[DFT-PBEsol] OH-terminated amorphous SiO2 (4.1 OH nm⁻²), band of the antisymmetric Si-O stretch of O bonded to two Si (one mode per cell) at the reacting site after the step O-H* + Si(nPr)Cl3 → O-Si(nPr)Cl2* + HCl, in-plane cell area of 1.5 nm² (remark: such values missed their lab check in r2SCAN+rVV10; one small patch, and a learned potential made the glass; the product may have lower forms): band position (harmonic approximation) = 1119 cm⁻¹
[PBEsol at r2SCAN's lattice] diamond cubic Si, H_i-Pt_Si complex, charge 0, Cs symmetry, local vibrational mode: the 3rd highest of 3, a bend or wag of H across its bond to Pt: harmonic vibrational frequency (64-site supercell, single k-point) = 533 cm⁻¹